Task: estimate the HSE06 result for NaAgHfF<sub>6</sub> [P-31c, #163].
Answer: calculated E<sub>g</sub>^dir 5.28 eV, calculated band gap including spin-orbit coupling 5.13 eV and calculated min. direct gap (incl. SOC) 5.17 eV

Task: estimate the HSE06 result for CeCm(PO<sub>4</sub>)<sub>2</sub> [I-4m2, #119].
Answer: calculated E<sub>g</sub>^dir 4.56 eV

Q: What does r2SCAN+rVV10 give for Ge3TeSe2 [P21/m]?
A: The calculated E<sub>g</sub>^dir is 0.73 eV and the calculated band gap including spin-orbit coupling is 0.22 eV.

Q: What does HSE06 give for Ag<sub>2</sub>O(SO<sub>4</sub>) [C2/m, #12]?
A: The calculated E<sub>g</sub>^dir is 0.63 eV, the calculated band gap including spin-orbit coupling is 0.58 eV and the calculated min. direct gap (incl. SOC) is 0.65 eV.

Task: estimate the HSE06 result for Ba2TeO5 [C2].
Answer: calculated E<sub>g</sub>^dir 4.61 eV, calculated band gap including spin-orbit coupling 4.10 eV and calculated min. direct gap (incl. SOC) 4.61 eV

Q: What does HSE06 give for Cd5Ga2Se8 [I-4m2]?
A: The calculated E<sub>g</sub>^dir is 1.78 eV, the calculated band gap including spin-orbit coupling is 1.65 eV and the calculated min. direct gap (incl. SOC) is 1.65 eV.

Task: estimate the HSE06 result for CuMgPdO<sub>4</sub> [Imma, #74].
Answer: calculated E<sub>g</sub>^dir 2.39 eV

Task: estimate the HSE06 result for KMgAsI<sub>6</sub> [P312, #149].
Answer: calculated E<sub>g</sub>^dir 3.16 eV, calculated band gap including spin-orbit coupling 2.84 eV and calculated min. direct gap (incl. SOC) 2.87 eV